Computed values

| Compound | Space group | Case | Theory | Result | measured |
|---|---|---|---|---|---|
| monoclinic Br4O2OsRu | C2/m, No. 12 | - | optB86b-vdW | calculated E_gap 0.00 eV | - |
| tetragonal LiNa2Sn3 | I41/amd, No. 141 | - | r2SCAN meta-GGA | E_f -0.27 eV per atom | - |
| BaSnTeS | P4mm | - | r2SCAN+rVV10 with independent particles and HSE06's gap | independent-particle electronic dielectric constant 15.38; variation of the optical absorption onset with polarisation 0.39 eV; theoretical maximum solar cell efficiency for a film 500 nm thick 23.2 %; α at λ = 589 nm 76.05 per μm | - |
| hexagonal AgF | P63/mmc, No. 194 | - | r2SCAN meta-GGA | ρ_calc 7.43 g/cm^3; E_hull (compound itself excluded from the hull) -21 meV per atom | AgF (rock salt (B1), Fm-3m): density 7.076 g/cm³ |
| tetragonal CuPt7Sc4Zr4 | P4/mmm, No. 123 | wavelength: 633, thickness: 10 | DFT (PBEsol) | b* 29; chroma 29; fraction of incident solar radiation absorbed by a flat surface 37 %; daylight transmittance at a film thickness of 10 nm 46 %; width of the energy window where the principal components of Re ε differ in sign 0.00 eV; reflectance contrast between polarisations at 633 nm 2 points | - |
| orthorhombic HTa | Cccm, No. 66 | element: H | PET-MAD, harmonic (on a structure that the potential relaxed and DFT didn't) | lowest zone-center optical phonon frequency (MLIP, imaginary shown as negative) 108 cm⁻¹; ω_max(Γ) (MLIP, no LO-TO splitting) 1627 cm⁻¹; MLIP-predicted frequency of the softest cell-doubling mode (negative for an unstable mode) 71 cm⁻¹; frequency of the most unstable phonon mode with a machine-learned interatomic potential (negative, or 0 if all modes are stable) 0 cm⁻¹; maximum phonon frequency (machine-learning potential) 1661 cm⁻¹; mean phonon frequency ⟨ω⟩ (MLIP) 745 cm⁻¹ | - |
| trigonal Bi3Li2Na | P-3m1, No. 164 | - | r2SCAN meta-GGA | ρ_calc 7.02 g/cm^3; E_hull (compound itself excluded from the hull) 50 meV per atom; cohesive energy Ec 2.21 eV per atom; electronic DOS g(EF) 0.03 per eV per atom | - |
| triclinic HgI4Pb | P1, No. 1 | - | r2SCAN+rVV10 | ρ_calc 6.12 g/cm^3; cohesive energy Ec 2.12 eV per atom | - |
| orthorhombic Al2As2Ge | Imm2, No. 44 | temperature: 300, grain: 50 | Boltzmann equation in PET-MAD, on a structure that the potential relaxed and DFT didn't | mean lattice thermal conductivity κL at 300 K (BTE, machine learning potential) 40.03 W/(m K); lattice thermal conductivity along the most conductive direction at 300 K from the Boltzmann transport equation with a machine-learned potential 45.53 W/(m K); phonon thermal conductivity κph in the direction where it is lowest, from the Boltzmann equation with an ML potential at 300 K 33.75 W/(m K); lattice thermal conductivity anisotropy ratio κ_max/κ_min at 300 K (BTE, machine-learned potential) 1.35; directionally averaged lattice thermal conductivity κL of the isotopically pure crystal at 300 K from the phonon BTE with an ML potential 41.70 W/(m K); mean frequency-normalised phonon linewidth at 300 K from MLIP-based Boltzmann transport 0.4 % | - |
| orthorhombic AsPS4 | C2221, No. 20 | - | HSE06+D3 | total magnetic moment per atom 0.00 Bohr magnetons per atom | - |
| orthorhombic BiIO2Pb | Cmcm, No. 63 | - | r2SCAN, on the structure from HSE06, of the electrons alone, at long wavelengths | r2SCAN refractive index 2.482; Δn (r2SCAN) 0.162 | - |
| orthorhombic Li2O2Pb | Fdd2, No. 43 | - | HSE06 hybrid DFT | calculated E_gap 3.14 eV | - |